Computed values

We ran r2SCAN meta-GGA on Sr3Ag3Au2 (space group No. 63) and found that its real relative permittivity (n² − k²) at 633 nm is -5.1 and its imaginary permittivity ε″ at 633 nm is 14.
We ran HSE06 hybrid DFT on LiNiNp2S5 (space group No. 36) and found that its theoretical band gap Eg is 0.00 eV.
When TiNb2Ge (space group No. 63) is calculated with r2SCAN meta-GGA, the Ti 3d partial density of states at the Fermi level per eV per Ti atom is 1.05, the Nb 4d partial density of states at the Fermi level per eV per Nb atom is 0.58, the Ge 4s partial density of states at the Fermi level per eV per Ge atom is 0.008 and the Ge 4p partial density of states at the Fermi level per eV per Ge atom is 0.11.
When BaGdAgTe2Se (space group Cmcm) is calculated with r2SCAN+rVV10 shifted to the HSE06 gap, the index of refraction along a at a wavelength of 589 nm is 3.07, the real part of the refractive index for E ∥ b at 589 nm is 3.14 and the nc(589 nm) is 3.09.
When Fe4NiRh5 (space group No. 123) is calculated with r2SCAN meta-GGA, the spontaneous magnetization is 1.72 T and the electron spin polarisation at εF is -66 %.
We ran r2SCAN meta-GGA on Y2Cu2O2SeS (space group No. 99) and found that its effective mass of conduction electrons within the a–b plane is 0.32 m_0 and its electron effective mass along c is 0.57 m_0.
We ran r2SCAN+rVV10 on Cs2Au2Se3 (space group No. 15) and found that its elastic constant C44 is 5.0 GPa, its elastic constant C55 is 6.6 GPa, its elastic constant C66 is 7.2 GPa, its elastic constant C15 is -0.7 GPa, its elastic constant C25 is 6.3 GPa and its elastic constant C35 is 3.1 GPa.
We ran r2SCAN meta-GGA on Ca2PdAg6 (space group No. 12) and found that its average net Bader charge per Ca atom is 1.36 e, its average net Bader charge per Pd atom is -0.88 e and its average net Bader charge per Ag atom is -0.31 e.
We ran r2SCAN meta-GGA on PdAu2Zn2 (space group No. 166) and found that its shear modulus is 32.6 GPa, its elastic modulus (E) is 90.7 GPa, its Poisson's ratio is 0.39, its calculated density is 13.6 g/cc, its bulk modulus (K) is 138 GPa and its universal anisotropy index A^U is 5.3.
We ran r2SCAN meta-GGA on YCuAu (space group No. 187) and found that its (ρλ)_max (worst transport axis) is 16.7 ×10⁻¹⁶ Ω m².
We ran r2SCAN+rVV10 on CsCuCrTeSe2 (space group No. 11) and found that its volume per atom is 26.6 Å^3/atom.
We ran r2SCAN with spin–orbit coupling on BaAsS3 (space group No. 14) and found that its spin-orbit-induced spin splitting in the valence band is 0.00 meV, its spin-splitting coefficient αVB is 0.00 eV Å, its spin splitting of the conduction band is 0.00 meV and its conduction-band spin-splitting coefficient α is 0.00 eV Å.
We ran r2SCAN meta-GGA on SrRh2Zn3 (space group No. 63) and found that its real relative permittivity (n² − k²) at 633 nm is -4.0 and its imaginary permittivity ε″ at 633 nm is 14.
We ran r2SCAN meta-GGA on ScRhAgIn (space group No. 216) and found that its elastic constant C11 is 152 GPa, its elastic constant C12 is 113 GPa and its elastic constant C44 is 58.5 GPa.
When Ba2MgAg6Ga (space group No. 166) is calculated with r2SCAN meta-GGA, the interband imaginary permittivity ε″ at 0.5 eV is 78, the interband imaginary permittivity ε″ at 0.75 eV is 60, the interband imaginary permittivity ε″ at 1 eV is 34, the interband imaginary permittivity ε″ at 1.25 eV is 24, the interband imaginary permittivity ε″ at 1.5 eV is 20 and the interband imaginary permittivity ε″ at 2 eV is 11.
When La3Ni2Si7 (space group Cmmm) is calculated with r2SCAN meta-GGA, the avg. Bader vol. (La) is 20.2 Å³, the avg. Bader vol. (Ni) is 14.6 Å³ and the avg. Bader vol. (Si) is 19.1 Å³.
We ran r2SCAN meta-GGA on Pd3Pt2Zn3 (space group No. 71) and found that its avg. Bader vol. (Pd) is 16.1 Å³, its avg. Bader vol. (Pt) is 16.9 Å³ and its avg. Bader vol. (Zn) is 11.0 Å³.
When Ca4PtGe3 (space group No. 25) is calculated with r2SCAN meta-GGA, the plasma frequency is 3.00 eV, the root mean square (RMS) electron velocity on the Fermi surface is 3.89 ×10⁵ m/s, the electrical resistivity times electron MFP is 24.5 ×10⁻¹⁶ Ω m², the lowest plasma frequency ωp is 1.50 eV, the ħω_p (max) is 4.36 eV and the electrical resistivity times electron mean free path (ρ·λ) for transport along the best axis is 12.7 ×10⁻¹⁶ Ω m².
When K2In2SnO6 (space group No. 12) is calculated with r2SCAN meta-GGA, the r2SCAN Eg w/o SOC is 2.91 eV.
We ran r2SCAN meta-GGA on KCrP2S7 (space group No. 5) and found that its E_form is -0.72 eV/atom.
We ran r2SCAN meta-GGA on La2Ag3Au (space group Pmm2) and found that its shear modulus is 16.8 GPa, its elastic modulus (E) is 46.4 GPa, its Poisson's ratio is 0.38, its calculated density is 8.97 g/cc, its bulk modulus (K) is 58.9 GPa and its universal anisotropy index A^U is 0.68.
We ran r2SCAN meta-GGA on Ca2TaPt4Ge3 (space group No. 115) and found that its reflectivity (450 nm) is 50 %, its reflectivity (550 nm) is 46 %, its reflectivity (633 nm) is 45 % and its reflectivity (650 nm) is 46 %.
We ran r2SCAN+rVV10 on C12H25NO13 (space group No. 1) and found that its electron effective mass at 9° from the b axis is 29 m_0.
We ran r2SCAN meta-GGA on YPtP (space group P63/mmc) and found that its avg. Bader vol. (Y) is 14.4 Å³, its avg. Bader vol. (Pt) is 23.3 Å³ and its avg. Bader vol. (P) is 19.3 Å³.
When ScTl (space group P4/mmm) is calculated with r2SCAN meta-GGA, the avg. Im ε_inter for λ from 800 to 2500 nm is 25.
We ran r2SCAN meta-GGA on HfNi4 (space group No. 123) and found that its net spin moment with SOC is 0.76 μB per formula unit.
When Zr3GaO (space group No. 63) is calculated with r2SCAN meta-GGA, the Zr 4d partial density of states at the Fermi level per eV per Zr atom is 0.67, the Ga 4s partial density of states at the Fermi level per eV per Ga atom is 0.014, the Ga 4p partial density of states at the Fermi level per eV per Ga atom is 0.17 and the O 2p partial density of states at the Fermi level per eV per O atom is 0.043.
We ran r2SCAN+rVV10 on KNaSe (space group Pnma) and found that its elastic constant C11 is 43.4 GPa, its elastic constant C12 is 15.5 GPa, its elastic constant C13 is 13.4 GPa, its elastic constant C22 is 47.7 GPa, its elastic constant C23 is 21.6 GPa and its elastic constant C33 is 36.5 GPa.
When La2RhAgC (space group No. 123) is calculated with r2SCAN meta-GGA, the unscreened Drude plasma energy is 3.88 eV, the unscreened plasma energy (minimum over polarisation directions) is 3.66 eV, the lowest plasmon energy ħω_pl is 7.75 eV, the plasmonic quality factor −ε1/ε2 at 633 nm is 0.10, the total solar absorptance of an opaque surface is 47 % and the luminous transmittance of a 10 nm thick film is 30 %.
When Sc2Co3Ir (space group R-3m) is calculated with r2SCAN meta-GGA, the EFG Vzz (Sc) is 1.00 ×10²¹ V/m², the Sc-site field-gradient asymmetry parameter is 0.00, the modulus of the scandium nuclear quadrupole coupling e²Qq/h is 5.30 MHz, the highest ν_NQR(Sc) is 1.14 MHz, the EFG Vzz (Co) is -4.13 ×10²¹ V/m² and the Co-site field-gradient asymmetry parameter is 0.87.
When La4Sb2O (space group No. 11) is calculated with r2SCAN+rVV10, the magnetic moment is 0.00 μ_B/atom.
When Cr2MoO8 (space group Cm) is calculated with r2SCAN+U+rVV10, the hydrostatic pressure coefficient of the energy gap is -49.3 meV/GPa, the theoretical volume deformation potential of the band gap aV is 1.89 eV, the theoretical dE_g^dir/d ln V is 1.60 eV, the logarithmic derivative of the magnetic moment with respect to volume is 0.07 and the bulk modulus (K) is 38.3 GPa.